DFT results

MACE-MPA-0 (machine-learned potential) gives La2GaAlO6 (No. 148) an elastic constant C44 of 86.85 GPa.
PET-OMat-S (machine-learned potential) gives Ru2CoPdSi8 (No. 160) an elastic constant C44 of 55.09 GPa.
PET-OMat-S (machine-learned potential) predicts that CdSnPSb (No. 160) has an elastic constant C44 of 10.20 GPa.
PET-OMAD-S+D3(BJ) (machine-learned potential) gives Zn2SSe (No. 115) an elastic constant C44 of 42.26 GPa, a Poisson's ratio (Hill average) of 0.320, a longitudinal speed of sound in a polycrystal of 4.790 km/s, a transverse speed of sound in a polycrystal of 2.466 km/s and an elastic Debye temperature of 302.2 K.
DFT (PBEsol) predicts that ScYN2 (No. 123) has an elastic constant C44 of 141.2 GPa, a Poisson's ratio (Hill average) of 0.198, a longitudinal speed of sound in a polycrystal of 8.460 km/s, a transverse speed of sound in a polycrystal of 5.193 km/s and an elastic Debye temperature of 728.6 K.
MACE-MPA-0 (machine-learned potential) predicts that YSb5O12 (R-3m) has an elastic constant C44 of 37.40 GPa, a Poisson's ratio (Hill average) of 0.272, a longitudinal speed of sound in a polycrystal of 5.285 km/s, a transverse speed of sound in a polycrystal of 2.959 km/s and an elastic Debye temperature of 405.1 K.
MACE-MPA-0 (machine-learned potential) gives SnSi3 (P-4m2) (on the lattice of GeSi3) an elastic constant C44 of 24.22 GPa.
PET-OMat-S+D3(BJ) (machine-learned potential) predicts that InGaAs2 (No. 156) has an elastic constant C44 of 24.87 GPa, a Poisson's ratio (Hill average) of 0.291, a Vickers hardness (empirical estimate) of 4.444 GPa, a longitudinal speed of sound in a polycrystal of 4.308 km/s, a transverse speed of sound in a polycrystal of 2.338 km/s and an elastic Debye temperature of 262.9 K.